r²SCAN-D4//ωB97X-D3(BJ) run on gas-phase dissociative ionization e⁻ + WHEt5 → WHEt4 + C2H5⁺ + 2 e⁻ (remark: not checked against measurements) finished: Eth (thermochemical, 0 K) = 9.67 eV
CCSD(T)//ωB97X-D3(BJ) run on gas-phase dissociative ionization e⁻ + SbH2(NHtBu) → SbH2⁺ + NHtBu + 2 e⁻ (remark: not checked against measurements) finished: Eth (thermochemical, 0 K) = 10.96 eV
PBE0-D3(BJ)//ωB97X-D3(BJ) run on gas-phase dissociative electron attachment e⁻ + ScH(tBu)2 → Sc(tBu)2⁻ + H (remark: not checked against measurements) finished: Eth (thermochemical, 0 K) = 2.44 eV
PBE0-D3(BJ)//ωB97X-D3(BJ) run on gas-phase ion-pair formation e⁻ + Ni(OH)(iPr-amd) → Ni(iPr-amd)⁺ + OH⁻ + e⁻, iPr-amd: N,N'-diisopropylacetamidinato (remark: not checked against measurements) finished: Eth (thermochemical, 0 K) = 8.39 eV
PBE0-D3(BJ)//ωB97X-D3(BJ) run on gas-phase dissociative electron attachment e⁻ + VH(vinyl)3 → V(vinyl)3⁻ (rearranged) + H (remark: not checked against measurements) finished: Eth (thermochemical, 0 K) = 0.67 eV
B2GP-PLYP-D3(BJ)//ωB97X-D3(BJ) run on neutral loss of C6H6 on electron ionization of gaseous Cr(C6H6)(CO)2 (products: Cr(CO)2⁺ + C6H6 + 2 e⁻) (remark: not checked against measurements; a ground state's spin is unsure; spin-contaminated) finished: Eth (thermochemical, 0 K) = 7.46 eV
PBE0-D3(BJ)//ωB97X-D3(BJ) run on gas-phase ion-pair formation e⁻ + Hf(OMe)4(PMe3) → Hf(OMe)3(PMe3)⁺ + OCH3⁻ + e⁻ (remark: not checked against measurements) finished: Eth (thermochemical, 0 K) = 7.29 eV
ωB97M-V//ωB97X-D3(BJ) run on gas-phase dissociative ionization e⁻ + SbCl2(NEtMe) → SbCl(NEtMe)⁺ + Cl + 2 e⁻ (remark: not checked against measurements) finished: Eth (thermochemical, 0 K) = 10.25 eV
r²SCAN-D4//ωB97X-D3(BJ) run on gas-phase dissociative electron attachment e⁻ + Mo(C2Me2)(CO)5 → Mo(C2Me2)(CO)4⁻ + CO, C2Me2: 2-butyne (remark: not checked against measurements) finished: Eth (thermochemical, 0 K) = 0.06 eV
B2GP-PLYP-D3(BJ)//ωB97X-D3(BJ) run on gas-phase ion-pair formation e⁻ + Ni(vtms)(CO)3 → Ni(vtms)(CO)2⁻ + CO⁺ + e⁻, vtms: vinyltrimethylsilane (remark: not checked against measurements; the double hybrid and the other functionals disagree) finished: Eth (thermochemical, 0 K) = 14.99 eV
PBE0-D3(BJ)//ωB97X-D3(BJ) run on gas-phase dissociative ionization e⁻ + ScCl3(NMe3) → ScCl2(NMe3)⁺ + Cl + 2 e⁻ (remark: not checked against measurements) finished: Eth (thermochemical, 0 K) = 11.18 eV
PBE0-D3(BJ)//ωB97X-D3(BJ) run on the gas-phase dissociative electron attachment e⁻ + Co(vtms)(CO)(NO) → Co(vtms)(CO)⁻ + NO, vtms: vinyltrimethylsilane (remark: not checked against measurements; a ground state's spin is unsure) finished: Eth (thermochemical, 0 K) = 1.14 eV
B2GP-PLYP-D3(BJ)//ωB97X-D3(BJ) run on the gas-phase dissociative electron attachment e⁻ + LaH(OEt)2 → La(OEt)2 + H⁻ (remark: not checked against measurements) finished: Eth (thermochemical, 0 K) = 2.14 eV
ωB97M-V//ωB97X-D3(BJ) run on gas-phase dissociative electron attachment e⁻ + SbMe2(OiPr) → SbMe2 + OiPr⁻ (remark: not checked against measurements) finished: Eth (thermochemical, 0 K) = 1.28 eV
CCSD(T)//ωB97X-D3(BJ) run on gas-phase ion-pair formation e⁻ + ScCl3(OMe2) → ScCl2(OMe2)⁺ + Cl⁻ + e⁻ (remark: not checked against measurements) finished: Eth (thermochemical, 0 K) = 7.79 eV
r²SCAN-D4//ωB97X-D3(BJ) run on gas-phase dissociative ionization e⁻ + Si(NMe2)2(OiPr) → Si(NMe2)(OiPr) + NMe2⁺ (rearranged) + 2 e⁻ (remark: not checked against measurements) finished: Eth (thermochemical, 0 K) = 7.90 eV
r²SCAN-D4//ωB97X-D3(BJ) run on AlCl2⁻-forming DEA pathway of gaseous AlCl2(hmds), e⁻ + AlCl2(hmds) → AlCl2⁻ + hmds, hmds: bis(trimethylsilyl)amido (remark: not checked against measurements) finished: Eth (thermochemical, 0 K) = 2.48 eV
r²SCAN-D4//ωB97X-D3(BJ) run on reaction SeCl(NiPr2)(g) + e⁻ → Se(NiPr2)⁺(g) + Cl(g) + 2e⁻ (remark: not checked against measurements) finished: Eth (thermochemical, 0 K) = 9.83 eV
ωB97M-V//ωB97X-D3(BJ) run on gas-phase dissociative electron attachment e⁻ + AsCl2(hmds) → AsCl(hmds) + Cl⁻, hmds: bis(trimethylsilyl)amido (remark: not checked against measurements) finished: Eth (thermochemical, 0 K) = -0.36 eV
r²SCAN-D4//ωB97X-D3(BJ) run on gas-phase dissociative ionization e⁻ + ScCl2(NMe2) → ScCl(NMe2) + Cl⁺ + 2 e⁻ (remark: not checked against measurements) finished: Eth (thermochemical, 0 K) = 18.45 eV
B2GP-PLYP-D3(BJ)//ωB97X-D3(BJ) run on gas-phase dissociative electron attachment e⁻ + Ti(C5Me5)H3 → TiH3⁻ + C5Me5 (remark: not checked against measurements) finished: Eth (thermochemical, 0 K) = 3.18 eV
B2GP-PLYP-D3(BJ)//ωB97X-D3(BJ) run on the gas-phase dissociative ionization e⁻ + Co(CO)(NO)(NMe3) → Co(NO)(NMe3)⁺ + CO + 2 e⁻ (remark: not checked against measurements; a ground state's spin is unsure) finished: Eth (thermochemical, 0 K) = 7.28 eV
r²SCAN-D4//ωB97X-D3(BJ) run on gas-phase dissociative electron attachment e⁻ + RhCp(CO)(thf) → RhCp(CO)⁻ + THF, thf: tetrahydrofuran (remark: not checked against measurements) finished: Eth (thermochemical, 0 K) = -0.58 eV
CCSD(T)//ωB97X-D3(BJ) run on the gas-phase dissociative electron attachment e⁻ + Co(SiCl3)(CO) → Co(CO) + SiCl3⁻ (remark: not checked against measurements) finished: Eth (thermochemical, 0 K) = 0.08 eV